Q: What does DFT (r2SCAN) give for Mo diffusion along the Σ3 (111)[1-10] symmetric tilt grain boundary in fcc Ir (remark: this method missed its lab check)?
A: The energy of the segregated solute minus that at its most stable site in bulk Ir is -0.08 eV.